K2NbVS4 in P-6m2 by LDA => E_f -1.32 eV per atom
MgCdZn4O6 in Cm by r²SCAN => E_f -1.79 eV per atom
Zr2Ir2GaAl in P-6m2 by AM05 (remark: doubtful: it relaxed to a cell whose proportions differ from the given one's by over 8%) => E_f -0.77 eV per atom
intermetallic Mn3Co2Pt3Ni4 in P2/m by PET-OMat-S (machine-learned potential) => E_f -0.12 eV per atom
Fe3AlGe2 (iron aluminum germanide) in P6/mmm by rMS-RPBEl (remark: doubtful: it includes the strain energy of another functional's geometry) => E_f -0.19 eV per atom
Sr2RhCoSi2 (strontium rhodium cobalt silicide) in P-4m2 by HSE (remark: doubtful: it includes the strain energy of another functional's geometry) => E_f -0.59 eV per atom
Ag2CaGeO4 in I222 by LDA (remark: doubtful: it includes the strain energy of another functional's geometry) => E_f -1.55 eV per atom
intermetallic NbSn4 in I-42m by PET-OMat-S (machine-learned potential) => E_f 0.03 eV per atom